DFT results

crystal & symmetry & case & theory & remark & Lu 4d BE shift referenced to the lutetium-on-hafnium defect with charge -1 [eV] \\
\hline
monoclinic HfO$_2$ & P2$_1$/c, No. 14 & Lu replacing Hf adjacent to Nb replacing Hf, charge 0, atom: Lu with 7 O at 2.13 to 2.31 Å, part of the defect & HSE06 ΔSCF on r²SCAN geometries & such values missed their lab check, which had only other elements & 0.33 \\